Task: estimate the mBEEF result for RbMgAgTe2 (space group #119) (ε_[001] = -0.5%, uniaxial).
Answer: energy relative to the unstrained cell 0.096 meV/atom and uniaxial stress, positive in tension -0.153 GPa

Task: estimate the rVV10 result for HfSnS3Te (space group #156) (lattice fixed to that of TiSnS3Te).
Answer: density of states within about 0.2 eV of the Fermi level 0.473 states/eV per atom

Task: estimate the LDA result for CdI2-type PdTe2.
Answer: lowest optical phonon at the zone centre (negative if imaginary) 81.85 cm⁻¹

Task: estimate the r2SCAN+D3(BJ)-ATM result for Na4AgCl5 (space group #166).
Answer: static dielectric constant 6.1

Task: estimate the r²SCAN result for Si3GeO8 (space group P1).
Answer: theoretical band gap 5.73 eV

Task: estimate the HSE result for SrLiBi (space group #109).
Answer: theoretical smallest direct gap 0.967 eV and hole mass (harmonic mean over directions) 0.580 m_e

Q: What does HSE give for AgCuAsO4 (space group #82) (+4.5% [100]/[001] shear strain)?
A: The theoretical band gap is 2.76 eV.

Task: estimate the HSE result for Mg4HgSe2Te3 (space group #44) (lattice fixed to that of Mg4MnSe2Te3).
Answer: lowest optical phonon at the zone centre (negative if imaginary) 24.27 cm⁻¹

Task: estimate the PET-OMAD-S (machine-learned potential) result for CdIn2Se4 (space group #87).
Answer: lowest optical phonon at the zone centre (negative if imaginary) 35.71 cm⁻¹

Task: estimate the AM05 result for ordered Zr0.5Ti0.5C (space group #59).
Answer: volume 11.3 Å³ per atom

Task: estimate the r²SCAN result for Cs2Sn2Br5Cl (space group #26).
Answer: density 4.243 g/cm³, mean distance to the nearest neighbour 3.008 Å, lattice constant a 4.457 Å, lattice constant b 17.00 Å, lattice constant c 9.693 Å and mean distance from Br to its nearest neighbour 2.882 Å

Q: What does HSE give for CaTaO3 (space group R3c) (remark: doubtful: it includes the strain energy of another functional's geometry)?
A: The formation energy is -2.85 eV per atom.